clean (110) surface of RuAl, surface Ru atom (bonded to H, 6 Al and 4 Ru; level with the adsorbate-free surface's top heavy atom; one of 2 alike) beside reacted HBr (split into Br (on Al and Ru) and H (on Ru)), coverage 1.00 per nm²; PBEsol ΔSCF on r²SCAN+rVV10 geometries (remark: its lab check passed, but had no case like this; other products may be lower); Ru 3d5/2 binding energy shift relative to the substrate peak -0.05 eV